First-principles data

When Ba₃BiN₂ (Cmcm, #63) is calculated with r²SCAN+rVV10, the separation of the two highest valence bands in the VBM spin channel is 0.22 eV. We ran r2SCAN on Zn₂TiF₈ (C2/m, #12) and found that its elastic modulus c11 is 148 GPa, its elastic modulus c12 is 36.4 GPa, its elastic modulus c13 is 63.0 GPa, its elastic modulus c22 is 193 GPa, its elastic modulus c23 is 40.6 GPa and its elastic modulus c33 is 122 GPa. When Ti₂FeRh (P4/mmm, #123) is calculated with r2SCAN, the magnetic moment on the titanium atom is -0.47 μB, the magnetic moment on the iron atom is 1.88 μB and the magnetic moment on the rhodium atom is 0.24 μB. When Cs2SiPo3 (C2/m) is calculated with r²SCAN+rVV10, the electric field gradient (EFG) Vzz at silicon nuclei is -2.46 ×10²¹ V/m² and the EFG asymmetry parameter η at the Si site is 0.67. We ran r2SCAN on Sr₂Cu₄Ge₃Sb (P-4m2, #115) and found that its volume is 19 Å³/atom. We ran r2SCAN on BaRh₃Si₆ (Cmcm, #63) and found that its interband ε2 averaged over 800–2500 nm is 20. When Cs₂CeCo₂O₆ (R-3m, #166) is calculated with r²SCAN+U, the electric field gradient (EFG) Vzz at cesium nuclei is 3.71 ×10²¹ V/m², the EFG asymmetry parameter η at the Cs site is 0.00, the absolute value of eQV_zz/h at the cesium nucleus is 0.307 MHz, the highest NQR transition frequency for Cs is 0.066 MHz, the electric field gradient (EFG) Vzz at cobalt nuclei is 9.04 ×10²¹ V/m² and the EFG asymmetry parameter η at the Co site is 0.00. We ran r2SCAN on NaLi₂SbCl₆ (R3, #146) and found that its electron effective mass m* is 1.50 m_e. When cobalt hydroxychloride (C2/m, #12) is calculated with r²SCAN+U, the μ0M is 0.36 T. We ran r2SCAN on Ho2RhIn8 (P4/mmm) and found that its formation energy per atom is -0.5 eV/atom. We ran r²SCAN+U on Ba2CeNbO6 (C2/m) and found that its Ba 5p PDOS per atom integrated over occupied states is 5.9, its Ba 5p-band center vs. VBM (occupied states) is -13.74 eV, its Ce 5d PDOS per atom integrated over occupied states is 1.2, its Ce 5d-band center vs. VBM (occupied states) is -5.11 eV, its Ce 4f PDOS per atom integrated over occupied states is 1.3 and its Ce 4f-band center vs. VBM (occupied states) is -0.51 eV. We ran r2SCAN on YMgZn (P6₃/mmc, #194) and found that its electric field gradient (EFG) Vzz at zinc nuclei is -1.14 ×10²¹ V/m², its EFG asymmetry parameter η at the Zn site is 0.00, its absolute value of eQV_zz/h at the zinc nucleus is 3.35 MHz and its highest NQR transition frequency for Zn is 1.01 MHz.